Calculated properties

ωB97M-V/SMD//B3LYP-D4 run on the aqueous oxidation of the Ge-H bond of GeH3-H by HO2⁻, 3 further explicit waters, etchant at 1 mol/L, one-step oxidation (remark: this method missed its lab check; probably too high, as this functional overestimates saddles with a long O-O bond) finished: electronic energy of the transition state relative to the separated reactants (Ge-O forms, H-O forms, Ge-H breaks, O-O breaks and H transfer) = 105.8 kJ/mol